Simulation summary

We ran HSE06 hybrid DFT on the Sc-vacancy pair (Sc_Ga–V_N) in GaN (charge +2, spin 1/2, about Cs symmetry, nucleus: Sc with 3 N at 2.02 to 2.05 Å, part of the defect and with the most spin) (remark: not checked against measurements) and found that its quadrupole coupling eQVzz/h of ⁴⁵Sc is -33.8 MHz and its field-gradient asymmetry η is 0.16. We ran r2SCAN meta-GGA on the substitutional-interstitial V-O pair (V on the Cu site) in Cu in Fm-3m (supercell of 108 sites, pair distance 3.01 Å, 3 shared host neighbours, O with 6 neighbouring Cu) and found that its shortest O-Cu distance is 1.96 Å. We ran r²SCAN on PBEsol geometries on amorphous Ru36Si24N40 (a-Ru36Si24N40) (quenched from the melt) (remark: some light atoms bonded to each other; its elements have begun to separate, so it may depend on the cell's size; not fully relaxed; a learned potential made the glass) and found that its density of states at the Fermi level is 0.40 states/(eV atom). When the band of the antisymmetric Ru-C stretch of CH bonded to two C and Ru (4 modes per cell) at the reacting site after the step RuCp2 → C10H9Ru* + H* (RuCp2 dissociates at a C-H bond of a ring) on Ir(111), with a quarter layer of O in fcc hollows (2×2) (1.0 nm² cell) is calculated with DFT (PBEsol) (remark: such values missed their lab check in r2SCAN+rVV10; the product may have lower forms), the harmonic wavenumber (intensity-weighted mean) is 400 cm-1. When an O atom (of a hydroxyl; neighbours In at 2.27 Å (which has 6 O), In at 2.31 Å (4 O), In at 2.32 Å (6 O); H at 0.983 Å; 0.98 Å from the defect) at interstitial H (charge -1; as a hydroxyl; nearest metals Zn at 2.4 Å, In at 2.6 Å, In at 2.7 Å, Zn at 2.8 Å and In at 2.9 Å) in amorphous In-Zn-O with In:Zn = 2:1 is calculated with HSE06 ΔSCF on r²SCAN geometries (remark: a learned potential made the glass; it may ionize in a larger cell; metals trap two of the electrons, and in HSE06 such forms are almost never as stable as charge +1; includes a lasting rearrangement of the glass; without the cell's charged background, about 0.2 eV higher per unit of positive charge), the core-level O 1s binding-energy shift (relative to its element's mean in the defect-free film) is 1.24 eV. When the reaction CH2C(O)CHCCCH* → CH2C(O)CHCC* + CH* on Rh(100) is calculated with harmonic transition-state theory on RPBE//rev-vdW-DF2, the log10 of the forward rate constant in s⁻¹ (200 °C) is 2.8, the log10 of the forward rate constant in s⁻¹ (300 °C) is 4.5, the log10 of the forward rate constant in s⁻¹ (400 °C) is 5.7 and the log10 of the backward rate constant in s⁻¹ (300 °C, per site at unit coverages) is -1.6. When an O atom (neighbours Ga at 1.96 Å (which has 3 O), Ga at 2.04 Å (5 O), In at 2.16 Å (5 O), Zn at 2.32 Å (5 O), Zn at 2.47 Å (4 O); 2.73 Å from the defect) at an O vacancy holding one H (charge 0; as H on metal; the missing O was bonded to 3 In and 1 Zn; nearest metals Zn at 1.8 Å, In at 2.2 Å, In at 2.4 Å, In at 2.6 Å and Zn at 3.0 Å) in a-InGaZnO4 is calculated with LAK on r²SCAN geometries (remark: not checked against measurements; a learned potential made the glass; it may ionize in a larger cell; this form is never the stable one in HSE06), the isotropic ¹⁷O hyperfine coupling is -88.0 MHz, the principal ¹⁷O hyperfine value (smallest in size) is -79.0 MHz, the principal ¹⁷O hyperfine value (middle in size) is -79.0 MHz and the principal ¹⁷O hyperfine value (largest in size) is -107 MHz. When the Ge-H pair (Ge_C–H_i) in C in Fd-3m (charge +1, C1 symmetry, local vibrational mode: the 2nd highest of 2) is calculated with r2SCAN meta-GGA, the share of the mode's kinetic energy (on the defect's H) is 0.59, the share of the mode's kinetic energy (on a C 1.12 Å from the defect's H) is 0.18, the share of the mode's kinetic energy (on a C 1.15 Å from the defect's H) is 0.18 and the angle of the motion from a ⟨111⟩ direction (for the defect's H) is 17 degrees. When amorphous AlN with one added Ni atom (in charge state +2, E_F = (E_VBM + E_CBM)/2, averaged over the most favourable site per cell) is calculated with DD-PBE0 on r²SCAN geometries (remark: not checked against measurements; a learned potential made the glass), the solution energy (against a free Ni atom) is -1.96 eV. We ran r2SCAN meta-GGA on Pd at the coincidence interface of Ru(0001) with O-terminated α-quartz SiO2(0001) (substituting for Ru 0.7 Å from the interface plane, one solute atom per 0.82 nm², matched at 13:4 surface cells, rotated by 13.9°, SiO2 strained by -0.9% and -0.9%) (remark: not checked against measurements; an idealized interface, with no sites tried inside the SiO2) and found that its segregation energy from a substitutional site in bulk Ru (negative if bound) is -0.56 eV. We ran harmonic transition-state theory on RPBE//rev-vdW-DF2 on SiH3N(CH3)2* scission to SiH2N(CH3)2* + H* on Si-terminated PtSi (011) (axis convention b < a < c) precovered by 6.3 Cl nm⁻² (1.58 nm² of surface per periodic cell) (remark: may be too fast, as any rise to the separated fragments isn't counted; the reactant is unbound in this method, so this means little) and found that its log10 of the forward rate constant in s⁻¹ (200 °C) is -13.3, its log10 of the forward rate constant in s⁻¹ (300 °C) is -9.2 and its log10 of the forward rate constant in s⁻¹ (400 °C) is -6.3. When Ta(CH2)(CH3)(ads) → Ta(CH3)(ads) + CH2(ads) on ε-TaN(10-11) (N termination) is calculated with RPBE//rev-vdW-DF2 (remark: this method puts whole depositions too far uphill), the reaction energy (each species adsorbed separately) is -0.07 eV.